At the r2SCAN+rVV10 level, Cs2HfCl8 in C2/m, #12 shows a mean net atomic charge of Cs from Bader analysis of 0.89 e, a mean net atomic charge of Hf from Bader analysis of 2.50 e and a mean net atomic charge of Cl from Bader analysis of -0.54 e.